DFT results

| formula | case | method | remark | lg of the substrate-to-substrate uptake rate ratio, W(110) divided by SiO2, T = 250 °C |
|---|---|---|---|---|
| bare W(110) versus amorphous SiO2 with 4.1 OH per nm² | initial uptake of WCl5 after the inhibitor (dimethylamino)trimethylsilane (100 Pa; a full layer wherever it stays), precursor at 10 Pa | transition-state theory on rev-vdW-DF2//r²SCAN+rVV10 (no better than guessing on published processes) | this method missed its lab check on sticking probabilities; first steps on ideal surfaces, not a film's selectivity; one patch of a glass that a learned potential made; the slab has a lower form; this approach missed its lab check on selectivity; uptake on W(110) may be too high | 19.2 |